Bi3Se4Br in C2/m was studied in hybrid DFT (HSE06), where its calculated bandgap energy equals 1.57 eV.
Within r2SCAN+U, Sr4NiRh3O12 in Im-3m is found to have a nearest-neighbour Rh–O distance of 1.92 angstrom, a nearest-neighbour Ni–O distance of 2.02 angstrom and a nearest-neighbour Sr–O distance of 2.78 angstrom.
Rb4GeTcS6 in P1 was studied in r2SCAN+rVV10, where its enthalpy of formation equals -1.06 eV/atom.
Li2ZnW2O8 in P-1 was studied in DFT (r2SCAN), where its energy spacing of the two uppermost valence bands equals 0.31 eV.
Within DFT (r2SCAN), ScMgPdAl in F-43m is found to have an ε_2 at 0.5 eV excluding the intraband (Drude) term of 0.19, an ε_2 at 0.75 eV excluding the intraband (Drude) term of 0.07, an ε_2 at 1 eV excluding the intraband (Drude) term of 8.1, an ε_2 at 1.25 eV excluding the intraband (Drude) term of 30, an ε_2 at 1.5 eV excluding the intraband (Drude) term of 36 and an ε_2 at 2 eV excluding the intraband (Drude) term of 24.
GaAl2(PO4)3 in C2 was studied in DFT (r2SCAN), where its elastic stiffness constant C44 equals 42.6 GPa, its elastic stiffness constant C55 equals 41.2 GPa, its elastic stiffness constant C66 equals 24.9 GPa, its elastic stiffness constant C15 equals -8.9 GPa, its elastic stiffness constant C25 equals 11.9 GPa and its elastic stiffness constant C35 equals -0.6 GPa.
Within r2SCAN+U, Ca3Fe2Hf2SiO12 in I41/acd is found to have a main component V_zz of the EFG tensor at Si of -0.90 ×10²¹ V/m² and a quadrupole asymmetry parameter for silicon of 0.00.
K3Cm(PO4)2 in P21/m was studied in DFT (r2SCAN), where its abs(m_s) on Cm (SOC) equals 6.24 μ_B.